DFT results

Crystal	Symmetry	System	Functional	Remark	Result	experiment
adsorbate-free W (110) facet	-	F atom (bonded to W; F-W 1.84 Å; one of 2 alike) of intact adsorbed WF6, coverage 0.88 per nm²	r2SCAN+rVV10	at best metastable, as a reacted form is lower	z coordinate relative to the highest non-hydrogen atom of the slab without adsorbate 3.5 angstrom	-
amorphous InGaZnO4 with a surface OH density of 6.9 nm⁻²	-	band of the O-H stretch of hydrogen-bonded OH bonded to two Zn (one mode per cell) at the reacting site after the step O-SiH2(NEt2)* + H2O → O-SiH2(OH)* + HNEt2 (earlier: SiH2(NEt2)2 binds at O-H and loses NEt2 as HNEt2), 1.2 nm² cell	r2SCAN+rVV10	one small patch, and a learned potential made the glass; the product may have lower forms	average length of the bonds undergoing the stretching vibration 0.970 angstrom; longitudinal interatomic force constant (Cartesian IFC) of the bond 46.1 eV/Å²; H···O H-bond distance 2.07 angstrom	-
amorphous In-Ga-Zn oxide (In:Ga:Zn = 1:3:6)	-	O atom (neighbours Ga at 1.82 Å (which has 4 O), Zn at 1.93 Å (4 O), Zn at 1.93 Å (5 O)), defect-free, quenched sample 6, 1 eV broadening, energy scale calibrated to ZnO's measured peak	LAK with a full core hole on r2SCAN geometries	not checked against measurements; a learned potential made the glass	cross section at the 1st of 3 maxima in the O K-edge NEXAFS spectrum 1.16 Mb; peak absorption cross section at the oxygen K edge (2nd peak out of 3) 0.68 Mb; O K-edge NEXAFS cross section at the 3rd of 3 maxima 0.47 Mb	-
gas-phase dissociative ionization e⁻ + Mo(CO)5(NMe3) → Mo(CO)5⁺ + NMe3 + 2 e⁻	-	-	r2SCAN-D4//ωB97X-D3(BJ)	not checked against measurements	thermochemical onset at 0 K 9.81 eV	-
aqueous cleavage of the Si-O bond of Si(OSiH3)2(CH3)-OSiH3 (a cluster model of a low-k organosilicate) by water (helped by acetic acid)	-	3 further explicit waters, etchant at 1 mol/L, associative path	r2SCAN-D4/SMD//B3LYP-D4	this method missed its lab check; the change with temperature is unreliable	log10(k_Eyring/s⁻¹) per bond at 80 °C with 1 mol/L etchant -1.3	-
nickel	#225	(553) face, unreconstructed, vicinal to (111)	r2SCAN+rVV10 on rescaled PBEsol geometries	not checked against measurements	surface energy 2.66 J/m²	Ni (Fm-3m): mean surface energy = 1.73 J/m²
β-trisilicon tetranitride	-	(Si_N + Hf_Si) complex, charge 0, spin 1/2, on the N site with 3 Si at a mean 1.74 Å, about C1 symmetry, nucleus: Hf with 4 N at 2.02 to 2.83 Å, part of the defect, 2.68 Å from the atom with the most spin	HSE	the isotropic part lacks core polarization	isotropic component of the ¹⁷⁷Hf hyperfine tensor 2.62 MHz; axial part (A∥ − A_iso)/2 of the ¹⁷⁷Hf hyperfine tensor 12.6 MHz	-
amorphous Ga-Zn oxide (Ga:Zn = 1:2)	-	O atom (bonded to 3 Zn at 1.88 to 1.93 Å), defect-free, quenched sample 4	r2SCAN with semicore states	such values missed their lab check; a learned potential made the glass	nuclear quadrupole coupling constant C_Q of ¹⁷O 5.09 MHz	-
wet-chemical oxidation of the Ge-Ge bond in the germanium model cluster GeH(GeH3)(OH)-GeH3 by aqueous H2O2 containing F⁻	-	3 further explicit waters, etchant at 1 mol/L, its parts already together, one-step oxidation	LC-ωPBE-D3(BJ)/SMD//B3LYP-D4	this method missed its lab check; ωB97M-V's barriers for Ge and SiGe are far above those from measured etch rates	Gibbs free energy barrier at 25 °C (largest rise from the reactants or any preceding minimum) 175.7 kJ mol⁻¹; log10 of the Eyring rate constant per bond (s⁻¹) at 25 °C and 1 M preassociated etchant -18.0	-
single Co adatom on Mo(110) with Cu in a quarter of its top layer	-	-	GGA-PBEsol	the same calculation in r2SCAN+rVV10 missed its lab check on metal adatoms; functionals disagree on its spin; the added element's arrangement is assumed	adatom binding energy relative to the free atom (negative = bound) -5.102 eV	-
Fe 5-atom cluster supported on TiN(111) with a complete F layer occupying the next layer of N sites	-	-	r2SCAN+rVV10	an idealized termination; this method missed its lab check; reactions weren't searched for, so a lower one may exist	energy of the surface-bond-breaking configuration relative to the lowest-energy intact configuration -1.86 eV	-
magnesia	-	Hg_Mg defect, net spin 0 μB at charge 0 and 1 μB at charge -1	HSE	such values missed their lab check	full width at half maximum of the emission band at 0 K for hole capture at charge -1 0.73 eV	-
*SiHN(CH3)2 → *SiN(CH3)2 + *H on the Si/Ti-terminated Ti5Si3(0001) facet	-	-	harmonic transition-state theory on r2SCAN+rVV10//rev-vdW-DF2	the same calculation in rev-vdW-DF2 missed its lab check on barriers; run without spin, with rev-vdW-DF2's change with spin added; the program warned about an electronic state; the barrier may be too low, as DFT didn't follow the whole path	log10 of the forward rate coefficient in s⁻¹ at 200 °C 5.7; log10 of the forward rate coefficient in s⁻¹ at 300 °C 7.1; log10 of the forward rate coefficient in s⁻¹ at 400 °C 8.0; 300 °C reverse rate constant per site at unit coverages, log10(k/s⁻¹) 1.0	-
a-In–Ga–Zn–O with cation ratio In:Ga:Zn = 2:3:1	-	In atom (bonded to 5 O; to 4 O without the defect; 2.59 Å from the defect) at interstitial H (charge +1; as a hydroxyl; nearest metals Ga at 2.5 Å, In at 2.6 Å, In at 2.6 Å, In at 2.8 Å and Zn at 3.2 Å)	r²SCAN	not checked against measurements; a learned potential made the glass; includes a lasting rearrangement of the glass; without the cell's charged background, about 0.2 eV higher per unit of positive charge; with the core hole its sign may differ	initial-state ΔBE(In 1s) vs. the In mean in the defect-free film 0.14 eV; initial-state chemical shift of the In 1s XPS binding energy from the same atom's defect-free value 0.16 eV	-
hydroxylated alpha-Al2O3 (0001) carrying 15.3 × 10¹⁴ bridging OH/cm²	-	band of the bend of OH bonded to two Al (mixed with the Mo-F stretch of F bonded to Mo; the 4th highest in wavenumber of 4 such; one mode per cell) at the reacting site after the step O-H* + MoF6 → O-MoF5* + HF, 1.4 nm² cell	rev-vdW-DF2	such values missed their lab check in r2SCAN+rVV10; the product may have lower forms; less sure, as it couples to atoms that were held	wave number (harmonic) 708 1/cm	-
cadmium(II) telluride	-	Ge_Cd defect, in its lowest form at each charge	r²SCAN	not checked against measurements	(+/0) level relative to the valence band maximum 0.51 eV; ∂(ε(+1/0) − E_VBM)/∂P 20 meV/GPa; pressure coefficient of the energy separation from the (+1/0) level up to the CBM 59 meV/GPa	CdTe (F-43m): defect level below the conduction band = 0.95 eV (for Ge, deep donor, Cd site)
4H-SiC (P63mc) with Tl on 2.78% of the Si sites (1.3×10²¹ cm⁻³)	-	periodic array of neutral dopants, site beside 4 C (hexagonal), at the undoped r2SCAN lattice, site symmetry 3m, no spin-orbit coupling	LAK on r2SCAN geometries	not checked against measurements; another form is close in energy, and other methods may prefer it; one dopant per cell can't show mixed charge states	ratio of free-carrier concentration in the host bands to dopant concentration 0.00	-
HI on F/Ru(0001) at an F precoverage of 11.8 atoms/nm²	-	1.02 nm² cell	rev-vdW-DF2	-	shortest interfacial I–Ru bond, adsorbate I to surface Ru 2.71 angstrom; I–H bond length in the adsorbate 1.65 angstrom	-
La2O3(0001) (hexagonal, hydroxylated, 10.0 OH/nm²)	-	band of the O-H stretch of weakly hydrogen-bonded OH bonded to three La (the lower in wavenumber of 2 such; one mode per cell) at the reacting site before the step O-HfCl3* + H2O → O-HfCl2(OH)* + HCl (earlier: HfCl4 binds at O-H and loses Cl as HCl), 1.2 nm² cell	rev-vdW-DF2	one of several forms of this termination	average length of the bonds undergoing the stretching vibration 0.980 angstrom	-
Ti3AlC(001)/m-HfO2(001)/Ti3AlC(001) stack	-	Al atom (bonded to 8 Ti at 2.65 to 2.81 Å and 1 Y at 3.41 Å; bonded to the added Y; 0.3 Å into the electrode from the electrode's outer plane) at Y on Hf's site (2.9 Å into the monoclinic HfO2(001) from the electrode's outer plane) in a stack	r2SCAN ΔSCF	atoms' shifts narrowly missed their lab check; one small model of the interface; the stack's own moments are left out; the frozen core made Al's shifts 12% off in test molecules	Al 2p XPS chemical shift from the mean line of the electrode interior in the defect-free stack -0.59 eV	-
tungsten silicide	#139	freestanding 3.12-nm-thick (001)-oriented thin film, 24 atomic layers, both faces Si-terminated and cut 1.29 Å above the next W layer	r²SCAN	this method missed its lab check on elements' work functions	workfunction ϕ 4.57 eV	-
quartz (silicon dioxide)	#154	(Na_i + Al_Si) complex, in its lowest form at each charge	r²SCAN	not checked against measurements	minimum principal component of the elastic dipole tensor for q = 0 (positive = expansive) 3.0 eV; second-largest principal component of the elastic dipole tensor for charge state 0 (positive if the defect expands the lattice) 4.8 eV; largest principal value of the elastic dipole tensor in charge state 0 (positive for lattice expansion) 9.5 eV	-
HfSiO4	I41/amd	P on Si's site next to Ti on Hf's site, charge 0, spin 1/2, about C2v symmetry, nucleus: Ti with 8 O at 2.08 to 2.63 Å, part of the defect and with the most spin	HSE	transition-metal guests' couplings missed their lab check; the orbital term is left out, and may be large	A_dip(⁴⁷Ti) (A∥ = A_iso + 2A_dip) 19.0 MHz	-
the gas-phase ion-pair formation e⁻ + As(NH2)(OtBu)2 → As(OtBu)2⁺ + NH2⁻ + e⁻	-	-	ωB97M-V//ωB97X-D3(BJ)	not checked against measurements	thermochemical onset at 0 K 8.79 eV	-